We ran HSE on the (0001) surface of WMoF6 (R-3) (ending in half a plane of Mo over 3 F, from the bulk band edges) and found that its ionisation energy is 6.06 eV. We ran r2SCAN with HSE06 band edges on Zn on the Si site (ZnSi) in chalcopyrite zinc silicon phosphide (growth conditions giving the lowest defect formation energy) and found that its formation energy at the VBM for charge state 0 is 2.06 eV, its formation energy at the VBM for charge state -1 is 2.25 eV and its formation energy at the VBM for charge state -2 is 2.87 eV. We ran r2SCAN+rVV10 with HSE06 band edges on Mg replacing Bi (MgBi) in Bi2S6O21 (P-1) (site multiplicity 2, Wyckoff letter i, coordinates 0.34, 0.41, 0.72) (remark: further charges may be stable) and found that its ZPL energy for electron capture by the 0 charge state is 4.03 eV, its Franck-Condon shift d_FC for capture of an electron by a center of charge 0 is 1.54 eV, its ⟨ħω⟩ (e⁻ capture, initial q = 0) is 78 meV, its classical activation energy for non-radiative electron capture by a centre of charge 0 is 1.01 eV, its vertical emission energy for radiative electron capture by the 0 state is 2.49 eV and its spectral width of the emission at room temperature (e⁻ capture, initial q = 0) is 0.86 eV. When P replacing S (PS) in 1T-platinum disulfide (growth conditions giving the lowest defect formation energy) is calculated with r2SCAN+rVV10 with HSE06 band edges, the formation energy at the VBM for charge state 0 is 1.52 eV and the formation energy at the VBM for charge state -1 is 1.80 eV. We ran r²SCAN on the (001) surface of LaNi2Si2 (I4/mmm) (ending in Si over 2 Ni) and found that its electron work function is 4.80 eV. We ran r2SCAN+U on tetragonal spinel copper manganite and found that its net spin moment is 1.00 μB per atom. We ran r2SCAN with HSE06 band edges on interstitial Mo in Dy2O3 (Ia-3) (remark: further charges may be stable) and found that its no. of unpaired e⁻ (charge 0) is 0.00. When the (110) AlMg2AgSe4 surface (I-42m) (AgAlSe2 termination above Se and, on the other side, Se termination above 2 Mg) is calculated with r2SCAN+rVV10, the mean specific surface energy is 0.61 J/m², the E − E_VBM of occupied surface states is 0.12 eV and the directionally averaged mean tensile surface stress f is 0.4 N/m. When the (111) γ′-trinickel aluminide surface (Pm-3m) (Ni3Al termination above Ni3Al) is calculated with r²SCAN, the average surface stress (f_xx + f_yy)/2 (positive in tension) is 2.0 N/m. We ran r2SCAN with HSE06 band edges on Ag vacancy in BaSrAg2Te2F2 (P4mm) (in the growth that favours it most) and found that its E_form (E_F at midgap) is -0.22 eV. When Pr replacing K (PrK) in CrMnK3O8 (R3m) (3a site at (0, 0, 0)) is calculated with r2SCAN with HSE06 band edges (remark: further charges may be stable), the zero-phonon line for hole capture in charge state +1 is 0.51 eV, the reorganization energy for hole capture by the q = +1 defect is 0.64 eV, the average phonon energy for hole capture in charge state +1 is 57 meV, the Huang–Rhys factor (lower bound) for hole capture in the +1 charge state is 11.2 and the classical activation energy for non-radiative capture of a hole by the defect with charge +1 is 0.01 eV. We ran HSE on the (11-20) MnSr3Si2O8 surface (P-3m1) (2 O termination above Sr3MnSi2O4, from the bulk band edges) and found that its EA is 1.05 eV.